Calculated properties

With PET-OMat-S (machine-learned potential), we obtain for B2Ga2Al3As7 (space group R3m) a lowest optical phonon at the zone centre (negative if imaginary) of 38.40 cm⁻¹.
Calculations on L12 Fe3Ga (space group Pm-3m) (biaxially strained by +2% in the (001) plane) with GGA-PBEsol (remark: without LO-TO splitting) yield a highest zone-center phonon of 305 cm-1.
With PET-OMAD-S (machine-learned potential), we obtain for Ga5P4Sb (space group Cm) a formation energy of -0.32 eV/atom.
Calculations on In2Au2Ag (space group P-3m1) with revTPSS (remark: doubtful: it includes the strain energy of another functional's geometry) yield a formation energy of -0.12 eV/atom.